Simulation summary

scandium titanium nitride (ScTiN₂) in Pmmn, #59, neutral point defect V_Ti, 32-atom cell, μ_i = μ_i(pure element)
functional: PBE
formation enthalpy: 4.36 eV

niobium antimonide (Nb₃Sb) in P4₂/mmc, #131, neutral point defect Nb_Sb, in-plane strain: -2.4% biaxial, plane: (001), cell size: 32 atoms, μ_Nb at the Nb-rich limit
functional: LDA
formation enthalpy: 0.15 eV

Pb3STe2 in I4/mmm, neutral Pb vacancy (next to 4 S and 2 Te), 30-atom cell, from the pure elements
functional: PBEsol
formation enthalpy: 1.40 eV

trigonal Te in P3121, neutral Te vacancy, 27-atom cell, from the pure elements
functional: MACE-MPA-0 (machine-learned potential)
remark: doubtful: it relaxed to a cell whose proportions differ from the given one's by over 8%
formation enthalpy: 0.24 eV
lab value: Te (P3121): vacancy formation energy = 0.8 eV (single crystal, approximate, from quenched-in acceptor concentration attributed to vacancies, quenching)

MgPbCSe in R3m, #160, neutral point defect Se_C, 28-atom cell, μ_i = μ_i(pure element)
functional: PBE+D3(BJ)
remark: doubtful: it includes the strain energy of another functional's geometry
formation enthalpy: -5.17 eV

ordered HfSe₁.₅Te₀.₅ in P2₁/m, #11, neutral point defect V_Hf (next to 6 Se), 24-atom cell, μ_i = μ_i(pure element)
functional: PBE
remark: doubtful: it includes the strain energy of another functional's geometry
formation enthalpy: 5.88 eV

ordered Zr₀.₅Ti₀.₅Si₂ in Amm2, #38, neutral point defect Ti_Zr, 30-atom cell, μ_i = μ_i(pure element)
functional: PBE
formation enthalpy: 0.48 eV

LaPd2Sb2 in P4/nmm, neutral Sb vacancy (4-fold site), 30-atom cell, from the pure elements
functional: r2SCAN
remark: doubtful: it includes the strain energy of another functional's geometry
formation enthalpy: 0.77 eV

Si₃CGe₂ in P3m1, #156, neutral point defect V_Ge (site 1 of 4), 36-atom cell, μ_i = μ_i(pure element)
functional: r2SCAN
remark: doubtful: it includes the strain energy of another functional's geometry
formation enthalpy: 2.26 eV

Ti₄C₃N in R3̄m, #166, neutral point defect V_N, 32-atom cell, μ_i = μ_i(pure element)
functional: PBEsol
remark: doubtful: it includes the strain energy of another functional's geometry
formation enthalpy: 3.00 eV

Cd₃Hg₃Se₂Te₄ in P3m1, #156, neutral point defect V_Hg (site 1 of 3), 36-atom cell, μ_i = μ_i(pure element)
functional: PBE
remark: doubtful
formation enthalpy: 1.66 eV

FeCo2Ni in I-4m2, neutral Fe vacancy, 32-atom cell, from the pure elements
functional: PET-OMat-S (machine-learned potential)
formation enthalpy: 1.93 eV

Al₇P₄As₃ in R3m, #160, neutral point defect V_As (site 3 of 3), 42-atom cell, μ_i = μ_i(pure element)
functional: PBEsol+D3(BJ)
remark: doubtful: it includes the strain energy of another functional's geometry
formation enthalpy: 4.05 eV

indium aluminum arsenide (In₆AlAs₇) in I4̄m2, #119, neutral point defect Asᵢ, 28-atom cell, μ_i = μ_i(pure element)
functional: PBEsol
formation enthalpy: 2.46 eV

cubic K3Sb in Fm-3m, neutral K vacancy (next to 8 K), 32-atom cell, K-rich
functional: PBE
remark: doubtful: it includes the strain energy of another functional's geometry
formation enthalpy: 0.45 eV

hafnium tantalum niobium carbide (HfTaNbC₃) in P3m1, #156, neutral point defect Hf_Nb, 24-atom cell, μ_i = μ_i(pure element)
functional: LDA
remark: doubtful: it includes the strain energy of another functional's geometry
formation enthalpy: -1.03 eV